Calculated properties

compound & space group & case & theory & remark & result \\
\hline
PtBe5 & F-43m & holes & r2SCAN+SOC & The undoped crystal's own electrons and holes change the coefficient by 10 μV/K or more up to 10¹⁹ per cm³ at 300 K, up to 10²⁰ at 600 K and up to 10²⁰ at 900 K, and the second set's often at heavier doping and lower temperature too. Those values hang on the gap, and on giving electrons and holes the same relaxation time. HSE06 gives these bands a gap of 0.31 eV & thermoelectric power at 900 K and a carrier density of 1e+18 cm⁻³ 80 μV K⁻¹; thermoelectric power at 900 K and a carrier density of 1e+19 cm⁻³ 85 μV K⁻¹; thermoelectric power at 900 K and a carrier density of 1e+20 cm⁻³ 122 μV K⁻¹; thermoelectric power at 900 K and a carrier density of 1e+21 cm⁻³ 94 μV K⁻¹ \\
Lu(SeO3)Cl & Pnma, orthorhombic & - & r²SCAN & - & specific heat at constant volume at 298 K 0.356 J/(g K) \\
CsZnBP2O8 & P-1 & - & r²SCAN & - & mean onsite force constant of the cesium atoms 26 N/m; mean onsite force constant of the zinc atoms 201 N/m; mean onsite force constant of the boron atoms 490 N/m; mean onsite force constant of the phosphorus atoms 1043 N/m; mean onsite force constant of the oxygen atoms 393 N/m \\
rock salt lead(II) telluride & Fm-3m, cubic & electron transport & r2SCAN+SOC & The undoped crystal's own electrons and holes change the coefficient by 10 μV/K or more up to 10¹⁸ per cm³ at 300 K, up to 10¹⁹ at 600 K and up to 10¹⁹ at 900 K, and the second set's often at heavier doping and lower temperature too. Those values hang on the gap, and on giving electrons and holes the same relaxation time. r2SCAN usually makes a gap too narrow. HSE06 gives these bands a gap of 0.19 eV & thermoelectric power at 300 K and a carrier density of 1e+18 cm⁻³ -210 μV K⁻¹; thermoelectric power at 300 K and a carrier density of 1e+19 cm⁻³ -95 μV K⁻¹; thermoelectric power at 300 K and a carrier density of 1e+20 cm⁻³ -43 μV K⁻¹ \\
Ba6Ge2NF & P2_1/c, monoclinic & - & r2SCAN+SOC & The undoped crystal's own electrons and holes change the coefficient by 10 μV/K or more up to 10¹⁸ per cm³ at 600 K and up to 10¹⁹ at 900 K, and the second set's often at heavier doping and lower temperature too. Those values hang on the gap, and on giving electrons and holes the same relaxation time. r2SCAN usually makes a gap too narrow. HSE06 gives these bands a gap of 0.78 eV & Seebeck coefficient along the most conductive principal axis at 300 K without doping -353 μV K⁻¹; Seebeck coefficient along the most conductive principal axis at 600 K without doping -152 μV K⁻¹; Seebeck coefficient along the most conductive principal axis at 900 K without doping -72 μV K⁻¹; thermopower S at 300 K (undoped, direction of second-highest electrical conductivity) -331 μV K⁻¹; thermopower S at 600 K (undoped, direction of second-highest electrical conductivity) -157 μV K⁻¹; thermopower S at 900 K (undoped, direction of second-highest electrical conductivity) -118 μV K⁻¹ \\
MnTa2F12 & P-1, triclinic & - & r2SCAN+U+rVV10 & - & formation energy -3.4 eV per atom \\
La3BeSbS7 & P6_3, hexagonal & at a temperature of 600 K & r²SCAN & - & median MFP of heat-carrying phonons 13 nm; v_median of heat-carrying phonons 2.1 km s⁻¹; median lifetime of heat-carrying phonons 5.2 ps \\
MgGaN & P4/nmm, tetragonal & - & r²SCAN & - & maximum phonon frequency 781 cm^-1; average phonon frequency ⟨ω⟩ 308 cm^-1; Debye temperature from the mean phonon frequency 590 K; largest gap in the phonon spectrum 167 cm^-1; vibrational energy at 0 K 57.2 meV atom⁻¹; specific heat at constant volume at 298 K 0.564 J/(g K) \\
AgGeBO4 & I-4, tetragonal & - & r²SCAN & - & powder d_eff 2.08 pm/V; max. d_SHG (all polarizations parallel) 2.84 pm/V; Miller's rule coefficient Δ 0.164 pm/V \\
wurtzite-stannite Cu2HgSiSe4 & - & at a temperature of 300 K & r²SCAN & - & κ_lat 1.1 W/m·K; κ_L (isotopically pure) 1.1 W/m·K; lattice thermal conductivity at a grain size of 100 nm 0.69 W/m·K; thermal diffusivity α (lattice only) 0.65 mm²/s; isochoric heat capacity Cv 1.72 MJ/(m³ K); C_v-weighted anharmonic phonon linewidth as % of frequency 4.2 \\
ZnBe3Se4 & P-43m, cubic & hole carriers & r2SCAN+SOC & - & thermoelectric power at 600 K and a carrier density of 1e+18 cm⁻³ 613 μV K⁻¹; thermoelectric power at 600 K and a carrier density of 1e+19 cm⁻³ 416 μV K⁻¹; thermoelectric power at 600 K and a carrier density of 1e+20 cm⁻³ 228 μV K⁻¹; thermoelectric power at 600 K and a carrier density of 1e+21 cm⁻³ 92 μV K⁻¹ \\
Tl2Sn2S3 & C2/c, monoclinic & - & r2SCAN+rVV10 & - & calculated electronic band gap 0.8 eV \\